First-principles data

## lithium nickel oxide LiNi3O4 in C2/m, no. 12
r2SCAN+U results
largest atomic moment: 1.66 μB
magnetisation: 0.17 T
lead of parallel spins over the best other order: -48 meV per magnetic atom